Simulation summary

At the r2SCAN+rVV10 level, cubic BN(100) covered by HfRu(100), lattice match 2 shows a shortest distance across the interface of 2.01 Å and an interfacial dipole energy of -2.88 eV. At the r2SCAN+rVV10 level, CdO(100) covered by Al(111) shows a shortest distance across the interface of 1.85 Å and an interfacial dipole energy of 0.742 eV.